At the MACE-MPA-0 (machine-learned potential) level, a sheet of MgI$_2$ (ε$_{yy}$ = +1.6%, other strain components zero, y in-plane and ⊥ shortest lattice vector) (remark: without LO-TO splitting) shows a maximum zone-center phonon frequency (no LO-TO splitting) of 293 cm⁻¹.